trigonal BaTiAs2O8 [P-3, trigonal], nitrogen dopant on an oxygen site (NO) (4-fold site), substituted fraction x = 1/24; r2SCAN+rVV10; net μ_spin per cell 1 μ_B; maximum local spin moment 0.644 μ_B